- K$_{5}$Ce$_{2}$(SO$_{4}$)$_{6}$·H$_{2}$O [Cc]: HSE06 calculated band gap 0.25 eV
- (H$_{3}$O)Cl·H$_{2}$O [P2$_{1}$/c]: HSE06 calculated band gap 6.75 eV
- NaAg$_{2}$HCl$_{4}$ [Fmm2]: r²SCAN calculated band gap 1.76 eV
- ordered Li$_{2}$ZnGe$_{0.5}$Si$_{0.5}$ [P$\bar{6}$m2]: HSE06 calculated band gap 0.00 eV